First-principles data

Within r2SCAN shifted to the HSE06 gap, monoclinic Pb2HgO2(SO4) (space group C2) is found to have a threshold energy for direct absorption of 1 per micrometer of 4.04 eV, a theoretical onset energy in excess of the band gap Eg of 0.16 eV, a threshold energy for direct absorption of 10 per micrometer of 4.18 eV, an α_direct at λ = 589 nm of 0.00 per μm and a limiting efficiency of a 0.5-micrometre-thick solar cell based on the direct absorption spectrum of 0.0 %.
trigonal POF3 (space group P-3m1) was studied in r2SCAN+rVV10 shifted to the HSE06 gap, where its threshold energy for direct absorption of 1 per micrometer equals 8.19 eV, its theoretical onset energy in excess of the band gap Eg equals 0.15 eV, its threshold energy for direct absorption of 10 per micrometer equals 9.23 eV, its α_direct at λ = 589 nm equals 0.00 per μm and its limiting efficiency of a 0.5-micrometre-thick solar cell based on the direct absorption spectrum equals 0.0 %.